Calculated properties

According to r2SCAN meta-GGA, NiHf$_6$Si$_3$ [Amm2, #38] has a net magnetic moment of 0.00 μB per atom. At the r2SCAN meta-GGA level, Hf$_6$Sc$_2$Lu [C2/m, #12] shows a net magnetic moment of 0.00 μB per atom. At the DFT (PBE) level, Ba4Ir3Ge5 [R3] shows a net magnetic moment of 0.00 μB per atom. According to r2SCAN+rVV10, Bi2HgTe3 [P-3m1] has a net magnetic moment of 0.00 μB per atom. At the r2SCAN meta-GGA level, Mn$_2$La$_2$SiO$_7$ [P$\bar{4}$2$_1$m, #113] shows a net magnetic moment of 0.00 μB per atom. According to DFT (PBE), Al$_3$BC$_3$ [P6$_3$/mmc, #194] has a net magnetic moment of 0.00 μB per atom. At the HSE06+D3 level, PbSr$_3$I$_4$F$_4$ [P4mm, #99] shows a net magnetic moment of 0.00 μB per atom. At the r2SCAN meta-GGA level, baddeleyite-type TaON shows a net magnetic moment of 0.00 μB per atom.